Calculations on hexagonal Rh<sub>3</sub>GaGe<sub>2</sub> (P6/mmm) with MACE-MPA-0 (machine-learned potential) yield a wavenumber of the lowest-lying optical phonon at the Brillouin zone centre (negative if imaginary) of -85.42 cm⁻¹.
With DFT-r2SCAN, we obtain for Ge2Bi2Te5 (Cm) (+0.8% biaxial strain in the (100) plane) an average volume per atom of 33.8 A^3/atom.